trimolybdenum silicide (space group #223), one added atom of molybdenum, having taken the site of one Si, which it pushed off; PBEsol + defect scattering theory (remark: not checked against measurements; less reliable, as a host atom has left its site); Δρ_0/c in the dilute limit: 49.2 μΩ cm per at.%
Al5W (space group #182), pair made of N in an interstitial position and a W monovacancy (N_i–V_W); LAK + defect scattering theory (remark: not checked against measurements; only the initial slope, as a whole at.% may add far less); orientationally averaged specific residual resistivity (dilute limit): 109 μΩ cm per at.%
scandium trialuminide (space group #221), pair made of O in an interstitial position and an Al monovacancy (O_i–V_Al), in a hole beside the vacant site; RPBE + defect scattering theory (remark: not checked against measurements); Δρ_0/c in the dilute limit: 19.2 μΩ cm per at.%
tantalum trialuminide (space group #139), pair made of N in an interstitial position and an Al monovacancy (N_i–V_Al), vacancy on the 2b Al site, D022 structure; RPBE + defect scattering theory (remark: not checked against measurements; only the initial slope, as a whole at.% may add far less; may not be converged with the cell's size; spin-orbit coupling would change it); orientationally averaged specific residual resistivity (dilute limit): 64.8 μΩ cm per at.%
Al3Nb (space group I4/mmm), added Nb atom, having taken the site of one Al, which it pushed off, D022 structure; LAK + defect scattering theory (remark: not checked against measurements; only the initial slope, as a whole at.% may add far less; less reliable, as a host atom has left its site; may not be converged with the cell's size); orientationally averaged specific residual resistivity (dilute limit): 406 μΩ cm per at.%
CuAl (space group C2/m), interstitial N next to a vacancy of Cu, vacancy on the 4i Cu site whose nearest neighbor is Al at 2.49 Å, cell with β = 125°; PBEsol + defect scattering theory (remark: not checked against measurements); orientationally averaged specific residual resistivity (dilute limit): 22.1 μΩ cm per at.%
Pd2Al3 (space group P-3m1), interstitial N next to a vacancy of Al, vacancy on the 1a Al site; RPBE + defect scattering theory (remark: not checked against measurements; only metastable, as the same atoms are lower as a pair); orientationally averaged specific residual resistivity (dilute limit): 38.6 μΩ cm per at.%